Simulation summary

At the MEAM (force field) level, CrFe₃Co₈ (Cm) shows a bulk modulus of 207 GPa.
At the MACE-MPA-0 (machine-learned potential) level, Au₁₃Cu₂ (P1̄) shows a bulk modulus of 135 GPa.
At the PET-OMat-S (machine-learned potential) level, CrGeO₄ (I4₁md) shows a bulk modulus of 205 GPa.
According to DFT-r2SCAN, TiVN (P3m1) has a bulk modulus of 228 GPa.
According to SevenNet-0+D3(BJ) (machine-learned potential), ordered BaSn₀.₅Ge₀.₅O₃ (P2₁) has a bulk modulus of 53 GPa.
According to DFT-PBEsol, HfMoAs (P-62m) has a bulk modulus of 201 GPa.
According to DFT-PBEsol, HfAuIn (P6̄m2) has a bulk modulus of 132 GPa.
According to MACE-MPA-0 (machine-learned potential), CdTa2O6 (C2/m) has a bulk modulus of 103 GPa.
At the PET-OMat-S (machine-learned potential) level, ordered Hf₀.₅Ti₀.₅Zr₄In (C2/m) shows a bulk modulus of 87 GPa.
At the DFT-PBEsol level, V₂OF₄ (C2/c) shows a bulk modulus of 82 GPa.
At the EAM (force field) level, FePtPdNi (R3m) shows a bulk modulus of 183 GPa.
According to SevenNet-l3i5 (machine-learned potential), Sr₄RuO₆ (R3̄c) has a bulk modulus of 92 GPa.